First-principles data

When TiSn₃S₇Se (R3m, rhombohedral) (+2% uniaxial strain along [0001]) is calculated with LAK (remark: doubtful: the k-points may have missed a band edge, or a crossing of bands), the hole mass (harmonic mean over directions) is 1.594 m_e.
We ran r2SCAN on C2H6N4Se2 (P21/c) (+0.5% biaxial strain in the (001) plane) and found that its hole mass (harmonic mean over directions) is 1.403 m_e.
We ran rev-vdW-DF2 on GaBN₂ (P6̄m2, hexagonal) (at 3 GPa) (remark: doubtful) and found that its hole mass (harmonic mean over directions) is 0.519 m_e.
When K₂SBr₃F₃ (Fmm2, orthorhombic) is calculated with SCAN (remark: doubtful), the hole mass (harmonic mean over directions) is 2.775 m_e.
When MgZnMo₂O₈ (P2, monoclinic) is calculated with mBJ (remark: doubtful: the differences between the cells may be largely numerical noise or rounding), the hole mass (harmonic mean over directions) is 2.808 m_e.
We ran PBEsol on gamma-tungstic oxide (+1.5% shear strain between [010] and [001]) and found that its hole mass (harmonic mean over directions) is 1.800 m_e and its energy relative to the unstrained cell is 2.049 meV/atom.
We ran WC on SrPbSn₂O₆ (I4̄2m, tetragonal) (-1.5% biaxial strain in the (100) plane) and found that its hole mass (harmonic mean over directions) is 1.441 m_e.
We ran PBEsol on CsRb₃Na₂Li₂Te₄ (Fmm2, orthorhombic) and found that its hole mass (harmonic mean over directions) is 0.843 m_e.
We ran PBEsol on KFeF₆ (R3̄, rhombohedral) (remark: doubtful) and found that its hole mass (harmonic mean over directions) is 4.816 m_e.
When BaSrNH (P6₃mc, hexagonal) is calculated with r2SCAN, the hole mass (harmonic mean over directions) is 1.361 m_e and the median energy of the optical transitions is 4.494 eV.
When C₁₈H₁₀Cl₂As₂ (P2₁/c, monoclinic) is calculated with HSE06+D3 (remark: doubtful), the hole mass (harmonic mean over directions) is 8.122 m_e.
When Rb₂TaNbO₆ (Imm2, orthorhombic) is calculated with TASK (remark: doubtful), the hole mass (harmonic mean over directions) is 1.700 m_e.